Calculated properties

formula	space group	case	method	remark	result
ordered MgTe0.75S0.25	No. 221	-	DFT (PBEsol)	-	volume 23.9 Å³ per atom
RuCo2	-	(100) film, film thickness ca. 9 Å, Miller–Bravais indices {10-12} in the hexagonal parent, Ir substitution at the outermost Co positions	r2SCAN meta-GGA	doubtful	work function 4.94 eV
In2MnFeO6	No. 187	-	HSEsol	not the ground state	largest spin moment on one atom 3.951 μB
ordered Ta0.5Nb0.5Al3(010)	No. 12	9.6 Å thick film	DFT (PBE)	-	work function 4.36 eV